Computed values

AgC$_{2}$Rb (space group P4/mmm) / DFT-r2SCAN / energy above hull: 359 meV/atom / cohesive energy: 4.39 eV/atom / density: 3.37 g/cm³